formula, system, theory, remark, energy relative to AbA BaB stacking [meV per unit cell], interlayer spacing between the facing atomic planes [Å]
bilayer of MoSSe (S-Mo-Se from the bottom) on MoSSe (Se-Mo-S from the bottom) with its upper layer shifted 1/6 of the cell's long diagonal from AbA AcA stacking, "sites lettered from the bottom, anions in capitals, AbA BaB is at 1/3", r2SCAN+rVV10, not checked against measurements, 44.41, 3.428